We ran rev-vdW-DF2 on cyclo[CH(CH2CH3)CH2CH2CH2CH2]* → cyclo[C(CH2CH3)CH2CH2CH2CH2]* + H* on the Si-terminated (111) surface of CoSi2 and found that its C-H distance in the transition state (breaking bond) is 1.64 Å, its magnitude of the transition state's imaginary frequency (rigid slab) is 1108 cm-1, its net Bader charge on the adsorbate in the transition state is -0.27 e and its zero-point correction to the forward barrier is -0.16 eV.

We ran rev-vdW-DF2 on CH3CH2CHCH2* dissociation to CH3CHCHCH2* + H* at the (111) surface of rhodium and found that its C-H distance in the transition state (breaking bond) is 1.36 Å, its magnitude of the transition state's imaginary frequency (rigid slab) is 369 cm-1, its net Bader charge on the adsorbate in the transition state is -0.01 e and its zero-point correction to the forward barrier is -0.08 eV.

When H loss from cyclo[C(CHCH3)CHCHCHCH]* to the surface, giving cyclo[C(CHCH2)CHCHCHCH]* + H*, on Ru(10-11) is calculated with rev-vdW-DF2, the C-H distance in the transition state (breaking bond) is 1.48 Å, the magnitude of the transition state's imaginary frequency (rigid slab) is 881 cm-1, the net Bader charge on the adsorbate in the transition state is -0.61 e and the zero-point correction to the forward barrier is -0.13 eV.

When the reaction CH3CO* + O* → CH2CO* + OH* on Ir(211) is calculated with rev-vdW-DF2 (remark: the barrier may be too low, as DFT didn't follow the whole path), the C-H distance in the transition state (breaking bond) is 1.67 Å, the H-O distance in the transition state (forming bond) is 1.07 Å, the magnitude of the transition state's imaginary frequency (rigid slab) is 68 cm-1, the net Bader charge on the adsorbate in the transition state is -0.95 e and the zero-point correction to the forward barrier is -0.09 eV.

We ran rev-vdW-DF2 on the reaction Rh(acac)(CO)2* → Rh(CH3C(O)CC(CH3)O)(CO)2* + H* on Al/Rh-terminated RhAl(110) (acac: acetylacetonate) (remark: further bonds break past the saddle) and found that its C-H distance in the transition state (breaking bond) is 1.54 Å, its magnitude of the transition state's imaginary frequency (rigid slab) is 911 cm-1, its net Bader charge on the adsorbate in the transition state is -1.96 e and its zero-point correction to the forward barrier is -0.16 eV.

We ran rev-vdW-DF2 on formation of cyclo[C(CH2CH3)CH2CH2CHCH]* and H* from cyclo[C(CH2CH3)CH2CH2CH2CH]* on the CoAl(110) facet with Al/Co termination and found that its C-H distance in the transition state (breaking bond) is 1.50 Å, its magnitude of the transition state's imaginary frequency (rigid slab) is 855 cm-1, its net Bader charge on the adsorbate in the transition state is -0.74 e and its zero-point correction to the forward barrier is -0.14 eV.

We ran rev-vdW-DF2 on the dissociation of adsorbed CH4 into adsorbed CH3 and H on the Al/Sc-terminated Al3Sc(111) surface and found that its C-H distance in the transition state (breaking bond) is 1.77 Å, its magnitude of the transition state's imaginary frequency (rigid slab) is 725 cm-1, its net Bader charge on the adsorbate in the transition state is -0.93 e and its zero-point correction to the forward barrier is -0.19 eV.

We ran rev-vdW-DF2 on loss of one H atom from adsorbed CH3CH2CH to the surface, forming CH3CH2C* and H*, on Si-terminated TiSi2 (C54) (111) and found that its C-H distance in the transition state (breaking bond) is 1.66 Å, its magnitude of the transition state's imaginary frequency (rigid slab) is 907 cm-1, its net Bader charge on the adsorbate in the transition state is -1.71 e and its zero-point correction to the forward barrier is -0.14 eV.